Simulation summary

compound  symmetry  case  theory  remark  highest optical phonon frequency at Γ [cm^-1]
Ag₂Nb₃  I4/mmm, tetragonal  -  MACE-MPA-0 (machine-learned potential)  without LO-TO splitting  187
Ba₂HFI₂  P4̄m2, tetragonal  under uniaxial strain of +1.6% in the [110] direction, other dimensions fixed  PBEsol  without LO-TO splitting  752